First-principles data

compound & symmetry & case & theory & result \\
\hline
L10 MnGa & P4/mmm & - & DFT-PBEsol & phonon-limited resistivity along the most conductive direction at 300 K 18.98 μΩ·cm; abs(mean current spin polarization), e–ph scattering only 0.00 %; highest spin polarisation of the phonon-limited conductivity along any direction 0.00 % \\
Mg2N & R-3m & spin-orbit: if heavy & DFT-r2SCAN & phonon-limited resistivity along the most conductive direction at 300 K 21.86 μΩ·cm; electrical resistivity anisotropy ratio (max/min) 1.38; phonon contribution to the resistivity at 77 K from Ziman's formula with the r2SCAN functional and any spin-orbit coupling (SOC) correction 2.60 μΩ·cm; relative increase in electron-phonon resistivity with temperature at 300 K in r²SCAN (spin-orbit correction included, if any) 0.404 % per K; electron Drude lifetime τD at T = 300 K from r2SCAN, with spin–orbit correction if any 11.1 fs; plasma frequency ωp (r²SCAN, with any spin-orbit correction) 4.29 eV \\
Pd6Zn7 & Immm & spin-orbit: if heavy & DFT-r2SCAN & phonon-limited resistivity along the most conductive direction at 300 K 4.08 μΩ·cm; electrical resistivity anisotropy ratio (max/min) 2.03; phonon contribution to the resistivity at 77 K from Ziman's formula with the r2SCAN functional and any spin-orbit coupling (SOC) correction 1.10 μΩ·cm; relative increase in electron-phonon resistivity with temperature at 300 K in r²SCAN (spin-orbit correction included, if any) 0.351 % per K; electron Drude lifetime τD at T = 300 K from r2SCAN, with spin–orbit correction if any 18.8 fs; plasma frequency ωp (r²SCAN, with any spin-orbit correction) 6.65 eV \\
TiMnCo4Ge2 & I41/amd & - & DFT-PBEsol & phonon-limited resistivity along the most conductive direction at 300 K 39.90 μΩ·cm; mean current spin polarization ⟨P⟩ (e-ph scattering only) 100 %; abs(mean current spin polarization), e–ph scattering only 100 %; highest spin polarisation of the phonon-limited conductivity along any direction 100 % \\
ordered Zr0.5Ti0.5N & R-3m & - & DFT-PBEsol & phonon-limited resistivity along the most conductive direction at 300 K 14.69 μΩ·cm; electrical resistivity anisotropy ratio (max/min) 1.09; electron-phonon resistivity at 77 K in the Ziman approximation 1.21 μΩ·cm; phonon-limited temperature coefficient of resistivity α (300 K) 0.435 % per K; Drude relaxation time at 300 K 5.5 fs; Drude plasma frequency ωp from PBEsol 7.59 eV \\
Sc2BC2 & I4/mmm & - & DFT-r2SCAN & phonon-limited resistivity along the most conductive direction at 300 K 12.16 μΩ·cm; electrical resistivity anisotropy ratio (max/min) 2.49; phonon-limited resistivity at 77 K from the Ziman formula (r2SCAN) 0.91 μΩ·cm; temperature coefficient of the phonon-limited resistivity at 300 K in r2SCAN 0.493 % per K; Drude momentum relaxation time at T = 300 K calculated with r²SCAN 16.2 fs; Drude plasma frequency calculated with r2SCAN 3.86 eV \\
ordered Hf0.5Ti0.5B2 & P6/mmm & - & DFT-r2SCAN & phonon-limited resistivity along the most conductive direction at 300 K 5.29 μΩ·cm; electrical resistivity anisotropy ratio (max/min) 1.46; phonon-limited resistivity at 77 K from the Ziman formula (r2SCAN) 0.31 μΩ·cm; temperature coefficient of the phonon-limited resistivity at 300 K in r2SCAN 0.527 % per K; Drude momentum relaxation time at T = 300 K calculated with r²SCAN 48.1 fs; Drude plasma frequency calculated with r2SCAN 4.15 eV \\
Ni2FeO4 & Fd-3m & - & DFT-PBEsol & phonon-limited resistivity along the most conductive direction at 300 K 316.43 μΩ·cm; mean current spin polarization ⟨P⟩ (e-ph scattering only) -100 %; abs(mean current spin polarization), e–ph scattering only 100 %; highest spin polarisation of the phonon-limited conductivity along any direction 100 % \\
La4Ni5Cu2 & P2/m & - & DFT-r2SCAN & phonon-limited resistivity along the most conductive direction at 300 K 40.10 μΩ·cm \\
LaNiGa2 & Cmcm & - & DFT-r2SCAN & phonon-limited resistivity along the most conductive direction at 300 K 43.88 μΩ·cm; electrical resistivity anisotropy ratio (max/min) 3.00; phonon-limited resistivity at 77 K from the Ziman formula (r2SCAN) 13.34 μΩ·cm; temperature coefficient of the phonon-limited resistivity at 300 K in r2SCAN 0.347 % per K; Drude momentum relaxation time at T = 300 K calculated with r²SCAN 5.1 fs; Drude plasma frequency calculated with r2SCAN 3.82 eV \\
SrC3Cl & P21/m & spin-orbit: if heavy & DFT-r2SCAN & phonon-limited resistivity along the most conductive direction at 300 K 8.31 μΩ·cm; electrical resistivity anisotropy ratio (max/min) 130.75; phonon contribution to the resistivity at 77 K from Ziman's formula with the r2SCAN functional and any spin-orbit coupling (SOC) correction 1.62 μΩ·cm; relative increase in electron-phonon resistivity with temperature at 300 K in r²SCAN (spin-orbit correction included, if any) 0.485 % per K; electron Drude lifetime τD at T = 300 K from r2SCAN, with spin–orbit correction if any 25.0 fs; plasma frequency ωp (r²SCAN, with any spin-orbit correction) 3.84 eV \\
Y2Cu2Ge3 & Cmcm & - & DFT-r2SCAN & phonon-limited resistivity along the most conductive direction at 300 K 26.54 μΩ·cm \\
molybdenum phosphide & P-6m2 & - & DFT-PBEsol & phonon-limited resistivity along the most conductive direction at 300 K 8.29 μΩ·cm; electrical resistivity anisotropy ratio (max/min) 1.37; electron-phonon resistivity at 77 K in the Ziman approximation 0.88 μΩ·cm; phonon-limited temperature coefficient of resistivity α (300 K) 0.411 % per K; Drude relaxation time at 300 K 15.6 fs; Drude plasma frequency ωp from PBEsol 5.56 eV \\
Fe6GaSi & R-3m & - & DFT-PBEsol & phonon-limited resistivity along the most conductive direction at 300 K 18.46 μΩ·cm; mean current spin polarization ⟨P⟩ (e-ph scattering only) 55 %; abs(mean current spin polarization), e–ph scattering only 55 %; highest spin polarisation of the phonon-limited conductivity along any direction 67 % \\
LaNiPO & P4/nmm & spin-orbit: if heavy & DFT-r2SCAN & phonon-limited resistivity along the most conductive direction at 300 K 39.56 μΩ·cm; electrical resistivity anisotropy ratio (max/min) 165.12; phonon contribution to the resistivity at 77 K from Ziman's formula with the r2SCAN functional and any spin-orbit coupling (SOC) correction 12.16 μΩ·cm; relative increase in electron-phonon resistivity with temperature at 300 K in r²SCAN (spin-orbit correction included, if any) 0.351 % per K; electron Drude lifetime τD at T = 300 K from r2SCAN, with spin–orbit correction if any 5.2 fs; plasma frequency ωp (r²SCAN, with any spin-orbit correction) 4.00 eV \\
ScTiB4 & P6/mmm & spin-orbit: if heavy & DFT-r2SCAN & phonon-limited resistivity along the most conductive direction at 300 K 9.34 μΩ·cm; electrical resistivity anisotropy ratio (max/min) 1.89; phonon contribution to the resistivity at 77 K from Ziman's formula with the r2SCAN functional and any spin-orbit coupling (SOC) correction 0.27 μΩ·cm; relative increase in electron-phonon resistivity with temperature at 300 K in r²SCAN (spin-orbit correction included, if any) 0.554 % per K; electron Drude lifetime τD at T = 300 K from r2SCAN, with spin–orbit correction if any 23.5 fs; plasma frequency ωp (r²SCAN, with any spin-orbit correction) 4.33 eV \\
Ca7YPd8 & Pm-3m & - & DFT-PBEsol & phonon-limited resistivity along the most conductive direction at 300 K 9.20 μΩ·cm; electrical resistivity anisotropy ratio (max/min) 1.00; electron-phonon resistivity at 77 K in the Ziman approximation 2.05 μΩ·cm; phonon-limited temperature coefficient of resistivity α (300 K) 0.341 % per K; Drude relaxation time at 300 K 29.4 fs; Drude plasma frequency ωp from PBEsol 4.25 eV \\
Ti3Se4 & P63/m & - & DFT-PBEsol & phonon-limited resistivity along the most conductive direction at 300 K 50.45 μΩ·cm; electrical resistivity anisotropy ratio (max/min) 1.74; electron-phonon resistivity at 77 K in the Ziman approximation 6.87 μΩ·cm; phonon-limited temperature coefficient of resistivity α (300 K) 0.385 % per K; Drude relaxation time at 300 K 29.6 fs; Drude plasma frequency ωp from PBEsol 1.68 eV \\
ScTi2B6 & P6/mmm & spin-orbit: if heavy & DFT-r2SCAN & phonon-limited resistivity along the most conductive direction at 300 K 9.11 μΩ·cm; electrical resistivity anisotropy ratio (max/min) 1.60; phonon contribution to the resistivity at 77 K from Ziman's formula with the r2SCAN functional and any spin-orbit coupling (SOC) correction 0.23 μΩ·cm; relative increase in electron-phonon resistivity with temperature at 300 K in r²SCAN (spin-orbit correction included, if any) 0.559 % per K; electron Drude lifetime τD at T = 300 K from r2SCAN, with spin–orbit correction if any 27.6 fs; plasma frequency ωp (r²SCAN, with any spin-orbit correction) 4.12 eV \\
La2Ni2I & C2 & - & DFT-r2SCAN & phonon-limited resistivity along the most conductive direction at 300 K 101.84 μΩ·cm; electrical resistivity anisotropy ratio (max/min) 12.63; phonon-limited resistivity at 77 K from the Ziman formula (r2SCAN) 33.76 μΩ·cm; temperature coefficient of the phonon-limited resistivity at 300 K in r2SCAN 0.347 % per K; Drude momentum relaxation time at T = 300 K calculated with r²SCAN 9.5 fs; Drude plasma frequency calculated with r2SCAN 1.75 eV \\
BiSc2O2 & I4/mmm & - & DFT-PBEsol & phonon-limited resistivity along the most conductive direction at 300 K 23.41 μΩ·cm; electrical resistivity anisotropy ratio (max/min) 171.81; electron-phonon resistivity at 77 K in the Ziman approximation 8.49 μΩ·cm; phonon-limited temperature coefficient of resistivity α (300 K) 0.338 % per K; Drude relaxation time at 300 K 5.6 fs; Drude plasma frequency ωp from PBEsol 4.99 eV \\
ErYSe2 & P4/mmm & - & DFT-PBEsol & phonon-limited resistivity along the most conductive direction at 300 K 28.46 μΩ·cm; electrical resistivity anisotropy ratio (max/min) 1.01; electron-phonon resistivity at 77 K in the Ziman approximation 6.10 μΩ·cm; phonon-limited temperature coefficient of resistivity α (300 K) 0.344 % per K; Drude relaxation time at 300 K 3.9 fs; Drude plasma frequency ωp from PBEsol 6.62 eV \\
Ca4ZnGa3 & Pmm2 & - & DFT-r2SCAN & phonon-limited resistivity along the most conductive direction at 300 K 28.00 μΩ·cm; electrical resistivity anisotropy ratio (max/min) 7.28; phonon-limited resistivity at 77 K from the Ziman formula (r2SCAN) 11.18 μΩ·cm; temperature coefficient of the phonon-limited resistivity at 300 K in r2SCAN 0.344 % per K; Drude momentum relaxation time at T = 300 K calculated with r²SCAN 6.9 fs; Drude plasma frequency calculated with r2SCAN 3.68 eV \\
La3Cu2O4Se2 & I4/mmm & spin-orbit: if heavy & DFT-r2SCAN & phonon-limited resistivity along the most conductive direction at 300 K 72.62 μΩ·cm; electrical resistivity anisotropy ratio (max/min) 78.54; phonon contribution to the resistivity at 77 K from Ziman's formula with the r2SCAN functional and any spin-orbit coupling (SOC) correction 21.78 μΩ·cm; relative increase in electron-phonon resistivity with temperature at 300 K in r²SCAN (spin-orbit correction included, if any) 0.348 % per K; electron Drude lifetime τD at T = 300 K from r2SCAN, with spin–orbit correction if any 13.6 fs; plasma frequency ωp (r²SCAN, with any spin-orbit correction) 1.82 eV \\
Fe2Al & I4/mmm & - & DFT-PBEsol & phonon-limited resistivity along the most conductive direction at 300 K 19.86 μΩ·cm; mean current spin polarization ⟨P⟩ (e-ph scattering only) 49 %; abs(mean current spin polarization), e–ph scattering only 49 %; highest spin polarisation of the phonon-limited conductivity along any direction 50 % \\
Nb2CAs MAX phase & P63/mmc & spin-orbit: if heavy & DFT-r2SCAN & phonon-limited resistivity along the most conductive direction at 300 K 14.85 μΩ·cm; electrical resistivity anisotropy ratio (max/min) 1.37; phonon contribution to the resistivity at 77 K from Ziman's formula with the r2SCAN functional and any spin-orbit coupling (SOC) correction 1.84 μΩ·cm; relative increase in electron-phonon resistivity with temperature at 300 K in r²SCAN (spin-orbit correction included, if any) 0.411 % per K; electron Drude lifetime τD at T = 300 K from r2SCAN, with spin–orbit correction if any 10.3 fs; plasma frequency ωp (r²SCAN, with any spin-orbit correction) 5.13 eV \\
ThMn2Ge2 & I4/mmm & - & DFT-PBEsol & phonon-limited resistivity along the most conductive direction at 300 K 63.25 μΩ·cm; abs(mean current spin polarization), e–ph scattering only 0.00 %; highest spin polarisation of the phonon-limited conductivity along any direction 0.00 % \\
NaPtGa2Al4 & P4/mmm & - & DFT-r2SCAN & phonon-limited resistivity along the most conductive direction at 300 K 10.17 μΩ·cm; electrical resistivity anisotropy ratio (max/min) 1.82; phonon-limited resistivity at 77 K from the Ziman formula (r2SCAN) 1.59 μΩ·cm; temperature coefficient of the phonon-limited resistivity at 300 K in r2SCAN 0.382 % per K; Drude momentum relaxation time at T = 300 K calculated with r²SCAN 13.2 fs; Drude plasma frequency calculated with r2SCAN 5.55 eV \\
CaGaC3 & P6/mmm & - & DFT-PBEsol & phonon-limited resistivity along the most conductive direction at 300 K 11.28 μΩ·cm; electrical resistivity anisotropy ratio (max/min) 8.15; electron-phonon resistivity at 77 K in the Ziman approximation 2.33 μΩ·cm; phonon-limited temperature coefficient of resistivity α (300 K) 0.418 % per K; Drude relaxation time at 300 K 21.2 fs; Drude plasma frequency ωp from PBEsol 3.80 eV \\
CoPd3 & Pm-3m & - & DFT-PBEsol & phonon-limited resistivity along the most conductive direction at 300 K 4.04 μΩ·cm; mean current spin polarization ⟨P⟩ (e-ph scattering only) 77 %; abs(mean current spin polarization), e–ph scattering only 77 %; highest spin polarisation of the phonon-limited conductivity along any direction 77 % \\
ScTi2VB8 & Fmmm & - & DFT-PBEsol & phonon-limited resistivity along the most conductive direction at 300 K 8.47 μΩ·cm; electrical resistivity anisotropy ratio (max/min) 1.15; electron-phonon resistivity at 77 K in the Ziman approximation 0.31 μΩ·cm; phonon-limited temperature coefficient of resistivity α (300 K) 0.527 % per K; Drude relaxation time at 300 K 50.5 fs; Drude plasma frequency ωp from PBEsol 3.25 eV \\
CaLaGa4 & P6/mmm & spin-orbit: if heavy & DFT-r2SCAN & phonon-limited resistivity along the most conductive direction at 300 K 41.47 μΩ·cm; electrical resistivity anisotropy ratio (max/min) 2.49; phonon contribution to the resistivity at 77 K from Ziman's formula with the r2SCAN functional and any spin-orbit coupling (SOC) correction 10.18 μΩ·cm; relative increase in electron-phonon resistivity with temperature at 300 K in r²SCAN (spin-orbit correction included, if any) 0.348 % per K; electron Drude lifetime τD at T = 300 K from r2SCAN, with spin–orbit correction if any 10.0 fs; plasma frequency ωp (r²SCAN, with any spin-orbit correction) 3.08 eV \\